Computed values

PBEsol predicts that I(Te) (site 2 of 2) in Nb2 Te1 (space group No. 12) (1 out of 12) has a substitution energy E_sub of 0.82 eV. HSE06 gives Sn(Ti) in N1 Ti3 Zn3 (space group No. 227) (1 out of 12) a substitution energy E_sub of 2.81 eV. r²SCAN gives Cu(Mg) (site 1 of 2) in Ge1 Mg3 Pt12 (space group No. 123) (1 out of 6) a substitution energy E_sub of 2.03 eV. r²SCAN gives Al(In) (next to 4 P) in As1 Ga2 In2 P3 (space group No. 8) (1 out of 8) a substitution energy E_sub of -0.75 eV. PET-OMat-S (machine-learned potential) gives Ti(Hf) in Hf2 Zr7 (space group No. 189) (1 out of 6) a substitution energy E_sub of 0.05 eV. HSE06 gives Se(S) (site 1 of 3) in wurtz-stannite Cu2CdSiS4 (1 out of 16) (remark: doubtful: it includes the strain energy of another functional's geometry) a substitution energy E_sub of 0.27 eV. PET-OMat-S+D3(BJ) (machine-learned potential) predicts that Ba(La) in rhombohedral lanthanum gallium oxide (1 out of 8) has a substitution energy E_sub of 3.15 eV. HSE06 predicts that Hf(Sc) in Ni1 Sc1 Zn4 (space group No. 51) (1 out of 4) has a substitution energy E_sub of 0.56 eV.